Computed values

an In vacancy near the interface of Al2O3 on As-terminated In0.5Ga0.5As(001), 5.4 Å into the In0.5Ga0.5As from interface 2, the lower As-terminated (001) face of In0.5Ga0.5As against Al2O3, at a site bonded to 4 As by HISS (remark: one site in one model; the same calculation in HSE06 missed its lab check) => effective correlation energy U (charge -1) 1.03 eV, effective correlation energy U (charge -2) -0.29 eV
(10-10) face of β-Si3N4 (4.5 NH2 + 4.5 NH per nm²) after adsorption of 1.5 HF per nm², removal of one surface atom as NH3(g), 1.32 nm^2 surface supercell by rev-vdW-DF2//r2SCAN+rVV10 (remark: not checked against measurements; an upper bound) => removal energy (at the easiest site found, with any ligands taken from the surface) 0.46 eV